First-principles data

| Formula | Space group | System | Theory | Remark | Result |
|---|---|---|---|---|---|
| Te4TiY2 | C2/m | - | r²SCAN | - | Néel temperature TN 38 K |
| OsPa2Si2 | Immm | 189Os Mössbauer spectrum | r²SCAN | - | eQV_zz(Os) 7.06 mm/s; zz component of the Os electric-field-gradient tensor in its principal axis system 9.91 ×10²¹ V/m²; ηQ(Os) 0.48 |
| Sn7GeO16 | Immm | Sb on Ge's site, in the growth that favours it most | r2SCAN with HSE06 band edges | further charges may be stable; Its formation energy is below zero at every Fermi level, so either the crystal takes up this defect in bulk, or a competing phase that would limit it isn't listed | midgap formation energy -1.70 eV |
| AuHfInZr | P4mm | 197Au Mössbauer spectrum | r²SCAN | - | Au quadrupole splitting -2.15 mm/s; zz component of the Au electric-field-gradient tensor in its principal axis system -20.3 ×10²¹ V/m²; ηQ(Au) 0.00 |